the reaction CH2C(O)O* + O* → CHC(O)O* + OH* on Mo(110) by optB88-vdW//rev-vdW-DF2 (remark: not checked against measurements) -> reaction energy (each species adsorbed separately) 1.20 eV
surface reaction Si3H8(ads) → SiH3SiH2SiH2(ads) + H(ads) on C49-TiSi2(021) with Si termination (lattice parameters a < c < b) by optB88-vdW//rev-vdW-DF2 (remark: not checked against measurements; an adsorbate has partly split) -> reaction energy (each species adsorbed separately) -0.84 eV
the reaction Al(CH3)3Cl* → Al(CH3)3* + Cl* on Al-terminated γ-TiAl(110) by r2SCAN+rVV10//rev-vdW-DF2 (remark: this method puts whole depositions too far uphill; the slab's lower magnetic state isn't used) -> reaction energy (each species adsorbed separately) -0.31 eV
otherwise hydrogen-terminated Si(001) 2x1 surface, reaction C2H5* → H* + C2H4(g) (β-hydride elimination; the group's β H atom goes to the Si atom that bore the alkyl) at the two atoms of one dimer (Si-C2H5 and Si-H), 2.36 nm² cell by ωB97M-V//r2SCAN+rVV10 (remark: not checked against measurements) -> reaction energy (to the separated products) 1.64 eV, reaction energy (to the adsorbed products, before desorption) 1.47 eV, desorption energy of the gaseous product 0.17 eV
C2H4* → 2 CH2* on Al/Ni-terminated NiAl(110) by r2SCAN+rVV10//rev-vdW-DF2 (remark: not checked against measurements) -> reaction energy (each species adsorbed separately) 0.96 eV
OH-terminated amorphous SiO2 (4.1 OH nm⁻²), reaction [C4H9O3P]H* + HfI4 → [C4H9O3P]HfI3* + HI at a full inhibitor layer of butylphosphonic acid (bound by BuPO3H2 + OH* → PC4H10O3* + H2O; 3.4 per nm²), 1.45 nm² cell by ωB97M-V//r2SCAN+rVV10 (remark: not checked against measurements; a chelated product may be lower; one patch of a glass that a learned potential made; the slab has a lower form) -> reaction energy (from the separated reactants to the adsorbed products) -2.16 eV, reaction energy (from the separated reactants to the separated products) -1.51 eV
BPSG dielectric containing three boron and two phosphorus atoms per 14 silicon atoms (represented by Si28B6P4O75), reaction B-O + NH3 → B-NH2 + H-O of one molecule with one B-O bond, mean over 3 typical bonds by rev-vdW-DF2 on r2SCAN+rVV10 geometries (remark: the same calculation in r2SCAN+rVV10 missed its lab check on reaction energies; the glass is a bond-switching model) -> reaction energy (from the free gas and the empty glass, negative if favourable) 0.20 eV
AlN(0001), with OH on three in four of the top Al atoms and H2O on the rest, etch step *Al + *OH + HF(g) → *Al-F + H2O(g) (HF turning OH into H2O), 1.00 nm² cell by HSE06-D3(BJ)//r2SCAN+rVV10 (remark: not checked against measurements; the polar slab has an unscreened field; the surface is metastable, as it has a lower form) -> reaction energy (from the separated reactants to the separated products) -0.49 eV, reaction energy (from the separated reactants to the adsorbed products, before desorption) -0.75 eV, desorption energy of the gaseous product 0.26 eV
reaction acac* → CH3C(CH)O* + CH3CO* on Ir(211), acac: acetylacetonate by rev-vdW-DF2 (remark: not checked against measurements) -> reaction energy (each species adsorbed separately) -0.55 eV
CF3C(O)CC(CF3)O(ads) → CC(CF3)O(ads) + CF3CO(ads) on Ru(0001) by optB88-vdW//rev-vdW-DF2 (remark: not checked against measurements) -> reaction energy (each species adsorbed separately) -0.10 eV
reaction Rh(Cp)* + O* → Rh* + cyclo[CH(O)CHCHCHCH]* on Rh(111) by RPBE//rev-vdW-DF2 (remark: this method puts whole depositions too far uphill) -> reaction energy (each species adsorbed separately) 1.64 eV
dissociation of CH2C(CH)N* into CH2C(C)N* and H* on Si-terminated hexagonal MoSi2(10-11) by r2SCAN+rVV10//rev-vdW-DF2 (remark: not checked against measurements) -> reaction energy (each species adsorbed separately) 0.25 eV